Calculated properties

RuLaCa2O6 (space group No. 2) was studied in HSE06, where its computed minimum direct band gap equals 2.64 eV.
Within r²SCAN+rVV10, Cs5Am2S4AtCl8 (space group Immm) is found to have an energy above the convex hull of 38 meV per atom, a density of 4.34 g/cm^3 and a formation energy E_f calculated with spin–orbit coupling (SOC) of -1.916 eV per atom.
Within r2SCAN, K3TiOF5 (space group Cm) is found to have an enthalpy of formation of -3.27 eV per atom.
EuLaLiS3 (space group No. 12) was studied in r2SCAN, where its number of 5d electrons per lanthanum atom in filled states equals 1.8, its number of 4f electrons per lanthanum atom in filled states equals 0.2, its occupied La 4f band center relative to the Fermi level equals -3.15 eV, its number of 5d electrons per europium atom in filled states equals 1.3, its number of 4f electrons per europium atom in filled states equals 6.8 and its occupied Eu 4f band center relative to the Fermi level equals -0.13 eV.
Na2NiPtO4 (space group P2/m) was studied in HSE06, where its computed minimum direct band gap equals 2.59 eV and its computed band gap with SOC equals 2.63 eV.
Within r2SCAN, InCd2Pd (space group No. 194) is found to have an average Bader volume per Pd atom of 20.2 Å³, an average Bader volume per Cd atom of 19.9 Å³ and an average Bader volume per In atom of 20.9 Å³.
Within r²SCAN+U+rVV10 shifted to the HSE06 gap, CoNi2Br6 (space group No. 12) is found to have a principal refractive index at 589 nm (29° from a) of 2.09, a refractive index n for 589 nm light polarised at 45° to the c axis of 2.17 and a refractive index at 589 nm for light polarized along b of 2.17.
Within r2SCAN, Mn2CoRh (space group Imm2) is found to have an avg. Bader charge (Mn) of 0.55 e, an avg. Bader charge (Co) of -0.17 e and an avg. Bader charge (Rh) of -0.93 e.
C13H19NO3 (space group No. 4) was studied in r²SCAN+rVV10, where its shear modulus G equals 7.7 GPa, its Young's modulus equals 19.6 GPa, its negative ratio of transverse to axial strain equals 0.27, its density equals 1.38 g/cm^3, its inverse volume compressibility equals 13.6 GPa and its elastic anisotropy index Aᵁ equals 0.98.
Within r2SCAN, Pt2Y3La (space group No. 26) is found to have a number of 5d electrons per lanthanum atom in filled states of 2.3, an occupied La 5d band center relative to the Fermi level of -1.89 eV, a number of 4f electrons per lanthanum atom in filled states of 0.2, an occupied La 4f band center relative to the Fermi level of -2.05 eV, a number of 4d electrons per yttrium atom in filled states of 2.0 and an occupied Y 4d band center relative to the Fermi level of -1.92 eV.
Within r2SCAN, Fe16Hf6Si7 (space group No. 225) is found to have a number of 5d electrons per hafnium atom in filled states of 3.2, an occupied Hf 5d band center relative to the Fermi level of -2.23 eV, a number of 3d electrons per iron atom in filled states of 6.8, an occupied Fe 3d band center relative to the Fermi level of -2.60 eV, a number of 3p electrons per silicon atom in filled states of 3.2 and an occupied Si 3p band center relative to the Fermi level of -4.20 eV.
Sr2Ag6Zn3 (space group R-3c) was studied in r2SCAN, where its imaginary part of the dielectric constant due to interband transitions at 0.5 eV equals 77, its imaginary part of the dielectric constant due to interband transitions at 0.75 eV equals 46, its imaginary part of the dielectric constant due to interband transitions at 1 eV equals 28, its imaginary part of the dielectric constant due to interband transitions at 1.25 eV equals 24, its imaginary part of the dielectric constant due to interband transitions at 1.5 eV equals 21 and its imaginary part of the dielectric constant due to interband transitions at 2 eV equals 12.
Within r2SCAN, RhMn2N (space group No. 166) is found to have an electronic DOS at the Fermi energy of 0.51 per eV per atom.
In3Zr2Mg3 (space group No. 47) was studied in r2SCAN, where its Re εr at 633 nm wavelength equals 4.6 and its imaginary part of the dielectric function at 633 nm equals 20.
Zn2Y (space group No. 74) was studied in r2SCAN, where its dNN(Zn–Zn) equals 2.55 angstrom and its minimum Y–Zn interatomic distance equals 3.03 angstrom.
Within r2SCAN, SnRhMg (space group No. 129) is found to have an electric field gradient asymmetry η at the tin nucleus of 0.00.
Sc4GeC2Bi (space group No. 187) was studied in r2SCAN, where its Vzz(Ge) equals -25.2 ×10²¹ V/m², its electric field gradient asymmetry η at the germanium nucleus equals 0.00, its magnitude of the Ge quadrupole coupling constant equals 119 MHz, its highest nuclear quadrupole resonance frequency of germanium equals 19.9 MHz, its Vzz(C) equals 0.48 ×10²¹ V/m² and its electric field gradient asymmetry η at the carbon nucleus equals 0.00.
Cs10Te4Se (space group I4/m) was studied in r²SCAN+rVV10, where its energy above the convex hull equals 22 meV per atom, its E_coh per atom equals 2.61 eV per atom, its density equals 3.80 g/cm^3 and its formation energy E_f calculated with spin–orbit coupling (SOC) equals -1.245 eV per atom.
Within r²SCAN+rVV10 shifted to the HSE06 gap, Al2InLiCl8 (space group No. 164) is found to have a long-wavelength limit of the optical refractive index n∞ of 1.68, a high-frequency dielectric constant ε∞ of 2.83, an index of refraction n for 589 nm light of 1.71, a Δn(λ → ∞) of 0.022, a Δn(589 nm) of 0.022 and an Abbe value of 32.
Within r2SCAN, SnAlIn (space group No. 216) is found to have an average Bader volume per In atom of 28.0 Å³, an average Bader volume per Al atom of 16.8 Å³ and an average Bader volume per Sn atom of 32.9 Å³.
Within r2SCAN, RhMoNbTi (space group No. 99) is found to have an electronic DOS at the Fermi energy of 0.39 per eV per atom.
InAg3Ca4 (space group No. 166) was studied in r2SCAN, where its L* (CIELAB colour) equals 74, its a* (CIELAB colour) equals 18, its CIE 1976 b* coordinate equals 5 and its CIELAB chroma C* equals 19.
Pd7Sr3Si2 (space group No. 166) was studied in r2SCAN, where its ρλ along the worst axis equals 27.1 ×10⁻¹⁶ Ω m².
Au7Rh (space group No. 225) was studied in r2SCAN, where its density of states at the Fermi level with spin-orbit coupling equals 0.62 per eV per atom.